Computed values

compound; space group; functional; result; measured
tetragonal thallium(I) fluoride (TlF); P4_2/m; r²SCAN+rVV10; formation energy -1.9 eV/atom; TlF (α): formation enthalpy -77.8 kcal/mol, or -1.69 eV/atom (298 K)
InAl3P4; R3m; r²SCAN+rVV10; "density 3.07 g/cm³; energy above competing phases 23 meV/atom; cohesive energy 4.12 eV/atom"; -
Pd2ICl3; P1; r²SCAN+rVV10; electron effective mass 0.60 m_e; -
cubic RbWO3; Pm-3m; DFT-r2SCAN; formation energy -2.2 eV/atom; -
trigonal LiCd2Br2Cl3; P3m1; DFT-r2SCAN; electronic permittivity by r2SCAN 3.26; -
tetragonal PaGeSb; P4/nmm; DFT-r2SCAN; magnetic moment 0.0 μB/atom; -
orthorhombic RbKS; Pnma; DFT (LDA); "depth of absorption at 30.4 nm by TDDFT 58.8 nm; depth of absorption at 58.4 nm by TDDFT 11.5 nm; reflectance at 30.4 nm by TDDFT 0.57 %; reflectance at 58.4 nm by TDDFT 4.2 %; depth of absorption at 30.4 nm over that at 58.4 nm 5.1"; -
orthorhombic BiI2Br; Immm; r²SCAN+D4; "density-of-states mass of the electrons 1.19 mₑ; electrons' least distance to the next band, among the states near their edge 2.07 eV; electron mass in the lightest direction 0.07 mₑ; electrons' distance to the next band at their edge 2.26 eV; density-of-states mass of the holes 2.73 mₑ; holes' least distance to the next band, among the states near their edge 0.18 eV"; -
orthorhombic PbCuScS3; Cmcm; an optimally tuned hybrid (PBE-based, with a spin-orbit correction); theoretical excess of the least direct gap over the band gap, by the optimally tuned hybrid 0.50 eV; -
Sr2Ca2Hg; I4/mmm; DFT-r2SCAN; ratio of the second-greatest to the greatest of the three principal plasma energies 0.87; -
cubic LuPd2Sn; Fm-3m; DFT-r2SCAN; "width of the hyperbolic range of photon energy 0.00 eV; chroma C* 26; lightness L* 81; redness a* -7; yellowness b* 25; least plasma energy over polarisations 4.89 eV"; -
orthorhombic KTaSiO5; Pba2; DFT-r2SCAN; "density 5.05 g/cm³; energy above competing phases 17 meV/atom; cohesive energy 6.43 eV/atom"; -
NaBaLaCl6; P3; r²SCAN+rVV10; magnetic moment 0.0 μB/atom; -
orthorhombic Na5MgSnSb; Pmmn; r²SCAN+rVV10; volume 28 Å³/atom; -
orthorhombic CuAl2SbSe2; Cmc2_1; DFT-HSE06; theoretical least direct gap 1.25 eV; -
orthorhombic LiMn2CuAs2; Ibam; DFT-r2SCAN; volume 17 Å³/atom; -